Calculated properties

Q: What does r2SCAN give for Ga in Au?
A: The concentration derivative of the stacking fault energy is -2.522 mJ/m² per at.%, the stacking fault energy of the pure metal is 32.428 mJ/m² and the volume change per dissolved impurity atom is -1.578 Å3.

Q: What does r2SCAN give for Te in Cu?
A: The concentration derivative of the stacking fault energy is -9.820 mJ/m² per at.%, the stacking fault energy of the pure metal is 51.074 mJ/m² and the volume change per dissolved impurity atom is 13.357 Å3.